{"formula": "low-density non-crystalline InGaZnO4 (mass density 5.53 g/cm³)", "case": "O atom (bonded to 1 In and 2 Ga at 1.84 to 2.15 Å), undefected host, quenched structure no. 4", "xc": "r2SCAN", "remark": "such values missed their lab check; a learned potential made the glass", "¹⁷O quadrupole coupling constant (C_Q) [MHz]": 5.25, "η_Q": 0.48}
{"formula": "p(2×2) asymmetric-dimer reconstruction of clean Si(100)", "case": "C atom (in C4F6, which has no bond to the surface; bonded to F and 2 C; one of 2 alike) of reacted octafluorocyclobutane (split into C4F6 (with no bond to the surface) and 2 × F (on Si)), adsorbed at a surface density of 0.85 × 10¹⁴ per cm²", "xc": "HSE06 ΔSCF on r2SCAN+rVV10 geometries", "remark": "not checked against measurements; other products may be lower; less sure, as electrons probably drifted into a level that the hole pulls down", "core-level C 1s binding-energy shift (relative to C bonded to 2 F and 2 C in gaseous C4F8) [eV]": -3.70}
{"formula": "bare monoclinic HfO2(-111)", "case": "surface Hf atom (bonded to 6 O, and to O of the adsorbate; 1.3 Å below the adsorbate-free surface's top heavy atom) beside intact adsorbed MeOH, coverage 0.76 per nm²", "xc": "r2SCAN on r2SCAN+rVV10 geometries", "Bader atomic charge q(Hf) in the electronic ground state [e]": 2.65, "Bader atomic charge q(Hf) in the core-hole final state, hole charge counted [e]": 2.79}
{"formula": "neutral Ge atom interacting with a neutral Y atom in vacuum", "case": "pair energy minus the sum of the isolated-atom energies, lowest state found", "xc": "scalar-relativistic LDA", "remark": "not checked against measurements", "interatomic potential energy U(r) at r = 0.7 Å [eV]": 601.1, "interatomic potential energy U(r) at r = 0.8 Å [eV]": 358.2, "interatomic potential energy U(r) at r = 0.9 Å [eV]": 225.3, "interatomic potential energy U(r) at r = 1 Å [eV]": 146.1, "interatomic potential energy U(r) at r = 1.1 Å [eV]": 95.80, "interatomic potential energy U(r) at r = 1.2 Å [eV]": 62.83}
{"formula": "amorphous SiO2 with 4.1×10¹⁴ OH/cm²", "case": "reaction O-H* + AlMe2(OiPr) → O-AlMe2* + iPrOH (AlMe2(OiPr) = isopropoxodimethylaluminium) at a full inhibitor layer of acetic acid (bound by AcOH + OH* → C2H3O2* + H2O; 3.4 per nm²), surface cell area 1.45 nm²", "xc": "optB88-vdW//r2SCAN+rVV10", "remark": "not checked against measurements; one patch of a glass that a learned potential made; the slab has a lower form", "saddle-point energy relative to the isolated reactants [eV]": -0.65, "activation energy from the adsorbed state [eV]": 0.88, "reaction energy from the separated reactants to the adsorbed products [eV]": -1.27, "reaction energy to the fully separated products, referenced to the separated reactants [eV]": -0.73}
{"formula": "EtOH adsorbed on Si0.5Ge0.5(100)-(2×1), with one H on each dimer atom", "case": "molecular adsorption, coverage 0.82 nm⁻²", "xc": "RPBE-D3//r2SCAN+rVV10", "remark": "not checked against measurements; one random arrangement of the alloy", "E_ad (negative values indicate attraction to the surface) [eV]": -0.29}
{"formula": "the reaction PhEt* + O* → cyclo[C(CHCH3)CHCHCHCHCH]* + OH* on Mo(321)", "case": "PhEt: ethylbenzene", "xc": "harmonic transition-state theory on optB88-vdW//rev-vdW-DF2", "remark": "the same calculation in rev-vdW-DF2 missed its lab check on barriers", "common logarithm of the rate constant of the forward reaction in s⁻¹ per site, at 200 °C and unit coverages": 1.2, "common logarithm of the rate constant of the forward reaction in s⁻¹ per site, at 300 °C and unit coverages": 3.2, "common logarithm of the rate constant of the forward reaction in s⁻¹ per site, at 400 °C and unit coverages": 4.6, "log10 of the reverse rate constant in s⁻¹ at 300 °C, per site at unit coverages": 1.7}
{"formula": "extra copper atom in sp² amorphous BN", "case": "charge state -1, averaged over the lowest-energy site in each cell", "xc": "r2SCAN", "remark": "this method missed its lab check; the glass is a bond-switching model", "d_min(Cu–X), X = any neighbouring atom [Å]": 1.89}